Simulation summary

| Compound | Symmetry | System | Method | Remark | Result |
|---|---|---|---|---|---|
| hexagonal tantalum mononitride | P6_3/mmc, hexagonal | -1% (11-20) biaxial strain | SevenNet-l3i5 (machine-learned potential) | - | strain energy 3.739 meV atom⁻¹; direction-averaged in-plane stress σip (positive for tension) -5.520 GPa |
| trigonal WNb2 | P-3m1, trigonal | +1% (0001) biaxial strain | PBE | - | frequency of the lowest Γ-point optical mode (negative values denote imaginary frequencies) 138.0 1/cm |
| rhombohedral PbHgSe2 | R-3m, rhombohedral | - | PBE | - | length of lattice vector a 4.275 Å; c lattice constant 20.56 Å; crystal density 8.663 g/cm3; average nearest-neighbor distance 2.970 Å; shortest Hg–X distance (X in the first shell) 2.935 Å; maximum first-shell bond length around mercury 2.935 Å |
| V2CO2 | - | 2D form | PBEsol | - | WF 6.60 eV |
| trigonal Al5GaP6 | P31m, trigonal | - | PBE | - | frequency of the lowest Γ-point optical mode (negative values denote imaginary frequencies) 97.76 1/cm; mean electronic dielectric constant ε∞ 8.540 |
| Hf2NbTaSi4 | Pmmm | at 12 GPa | PBE | - | length of lattice vector a 3.660 Å; unit cell dimension b 4.537 Å; c lattice constant 7.473 Å; crystal density 9.944 g/cm3; average nearest-neighbor distance 2.598 Å; mean distance between the niobium site and the 12 closest atoms 2.801 Å |
| RuCo2NiSi8 | Cmmm | -1% biaxial strain in the (001) plane | GFN1-xTB (tight binding) | doubtful: it relaxed to a cell whose proportions differ from the given one's by over 8% | V/N 14.6 Å³/atom |
| Co9Mn5 | P3m1 | - | PBE | doubtful | magnetic moment 0.62 μ_B/atom |